DFT results

amorphous InGaZnO4 (cooled at 270 K/ps), O atom (bonded to 2 In and 2 Zn; 3.24 Å from the defect) at interstitial H (charge -1; as H on metal; nearest metals Ga at 1.5 Å, Zn at 2.5 Å, In at 2.6 Å, Zn at 2.9 Å and In at 3.3 Å) / r2SCAN (remark: such values missed their lab check; a learned potential made the glass; usually not the lowest form at this charge; the sign means little, as η is near 1) / quadrupole coupling C_Q of ¹⁷O: -2.15 MHz / field-gradient asymmetry η: 0.99